First-principles data

According to r2SCAN, a (100) slab of Bi2O7Tc2 [Ima2, orthorhombic] has an IP of 4.76 eV. According to r2SCAN, the (001) surface of LiMnAs [P4/nmm] has an IP of 3.42 eV. At the r2SCAN level, a (210) slab of Be4N4Si [P-43m, cubic] shows an IP of 5.64 eV. According to r2SCAN, a (001) slab of BC2KO6 [C2, monoclinic] has an IP of 4.92 eV. At the r2SCAN level, the (11-22) surface of BaAgAs [P-6m2] shows an IP of 3.25 eV. According to r2SCAN, a (001) slab of Ba2IrO5 [Pnma, orthorhombic] has an IP of 3.37 eV. According to r2SCAN, the (10-14) surface of Zn2AuInO4 [R-3m] has an IP of 4.89 eV. At the r2SCAN level, a (100) slab of Ag2Se2Sr [I41/amd, tetragonal] shows an IP of 5.04 eV. According to r²SCAN+D4, a (100) slab of I4Nb2O3 [C2/c, monoclinic] has an IP of 5.93 eV. At the r2SCAN level, a (0001) slab of Al2Fe4O9 [P-3c1, trigonal] shows an IP of 7.02 eV. At the r2SCAN level, the (110) surface of BiNbReO6 [P21/c] shows an IP of 4.35 eV. According to r2SCAN, a (100) slab of O6OsSb2 [C2/c, monoclinic] has an IP of 5.07 eV. According to r²SCAN+rVV10, the (001) surface of PBr5 [P4/nmm] has an IP of 7.09 eV. At the r2SCAN level, the (110) surface of Cs2KScF6 [Fm-3m] shows an IP of 7.66 eV. At the r2SCAN level, the (10-10) surface of hexagonal CsMgCl3 [P63/mmc] shows an IP of 6.49 eV. According to r2SCAN, a (001) slab of BBaF5 [P21, monoclinic] has an IP of 10.39 eV. According to r2SCAN, a (10-1) slab of MnO5RuSr [C2, monoclinic] has an IP of 4.77 eV. According to r2SCAN, a (0001) slab of O6PbTeTi [P-31c, trigonal] has an IP of 6.04 eV. According to r2SCAN, a (01-11) slab of N2SeTh2 [P-3m1, trigonal] has an IP of 4.69 eV. According to r2SCAN, a (100) slab of BiCoO3 [Pnma, orthorhombic] (no spin) has an IP of 5.09 eV. At the r2SCAN level, a (011) slab of CN2O2Y2 [Immm, orthorhombic] shows an IP of 5.56 eV. According to r2SCAN, a (100) slab of Cu3Li5Na6SnTe9 [C2221, orthorhombic] has an IP of 3.40 eV. According to r2SCAN, a (010) slab of As2In2TeZn [Pmn21, orthorhombic] has an IP of 5.15 eV. At the r2SCAN level, a (100) slab of Mg3O4Zn [I4/mmm, tetragonal] shows an IP of 4.82 eV.